[DFT-r2SCAN] HfTa2Ga2 in P4/mbm: interband ε2 (3 eV) = 14, interband ε2 (5 eV) = 11
[DFT-r2SCAN] BaHgBe2F8 in C2/m: energy above hull = 51 meV/atom, cohesive energy = 4.63 eV/atom, density = 4.91 g/cm³, formation energy with spin-orbit coupling = -3.194 eV/atom
[r2SCAN+rVV10 shifted to the HSE06 gap] C8H14Cl2Cu2N4S2 in P21/c: refractive index at long wavelengths = 1.90, electronic permittivity = 3.61, refractive index at 589 nm = 2.04, birefringence at long wavelengths = 0.252, birefringence at 589 nm = 0.392, onset of direct absorption at 1 per μm = 2.59 eV
[r2SCAN shifted to the HSE06 gap] LiBiHgF6 in P-31c: refractive index at 589 nm (across c) = 1.73, refractive index at 589 nm (along c) = 1.72